{"formula": "p(2×2)-O/Ir(111) (0.25 ML, fcc hollow)", "case": "F atom (in C2F3O2; bonded to C; one of 3 alike) of reacted CF3COOH (split into C2F3O2 (on Ir) and H (on O)), θ = 0.98 nm⁻²", "xc": "r2SCAN ΔSCF on r2SCAN+rVV10 geometries", "remark": "not checked against measurements; other products may be lower", "core-level F 1s binding-energy shift (relative to F bonded to C in gaseous CF3COOH, after adding the adsorbate-free surface's work function) [eV]": -1.30, "initial-state part of the F 1s shift (relative to F bonded to C in gaseous CF3COOH, after adding the adsorbate-free surface's work function) [eV]": 0.33, "final-state (screening) part of the F 1s shift (relative to F bonded to C in gaseous CF3COOH, after adding the adsorbate-free surface's work function) [eV]": -1.63}